DFT results

formula & symmetry & system & theory & magnetic moment [μ_B/atom] \\
\hline
V4Mo3Co & P4/mmm & - & SCAN+rVV10 & 0.2 \\
orthorhombic FeSiO$_{3}$ & Pmma, orthorhombic & - & SOGGA & 0.8 \\
PbSb2O6-type NiSb$_{2}$O$_{6}$ & - & at 1.5 gigapascals & DFT (PBEsol) & 0.2 \\
Ir2CoPt & P4mm & spins up-up-down-down & WC & 0.0 \\